{"formula": "transition state for C diffusion into Si-terminated CoSi₂(111)", "case": "C coverage 2.0 × 10¹⁴ cm⁻², lowest-energy adsorption site ↔ lowest-energy subsurface site no deeper than 2.58 Å", "xc": "rev-vdW-DF2", "lower frequency of the two C modes orthogonal to the reaction coordinate in a rigid host [cm^-1]": 488, "C vib. freq. (fixed host, higher of 2 modes ⊥ to path) [cm^-1]": 647}
{"formula": "subsurface interstitial C under the Ni/Si-terminated NiSi(111) surface", "case": "axes b < a < c, 1.3 C atoms/nm², most stable site up to 2.15 Å deep", "xc": "rev-vdW-DF2", "remark": "a host atom moved far off its site", "wavenumber ν̃ of the lowest of three localised carbon vibrations in a static lattice [cm^-1]": 228, "middle of the three vibrational frequencies of C (host atoms fixed) [cm^-1]": 454, "largest of the three carbon vibration frequencies in the rigid-lattice approximation [cm^-1]": 624}